| compound | symmetry | method | remark | highest phonon wavenumber at q = 0 (without LO–TO splitting) [cm-1] |
|---|---|---|---|---|
| PbAs2O6 | P-31m, No. 162 | r²SCAN | without LO-TO splitting | 743 |